First-principles data

crystal; space group; method; result
Fe2Pd2Al; R-3m; PBEsol+DMFT; "largest lasting moment of a d shell in the paramagnet 2.581 μB; largest instantaneous moment of a d shell 2.772 μB"
MoHfC; Fmmm; PBEsol+DMFT; "largest lasting moment of a d shell in the paramagnet 0.106 μB; largest instantaneous moment of a d shell 1.728 μB; mass enhancement of the quasiparticles 1.061"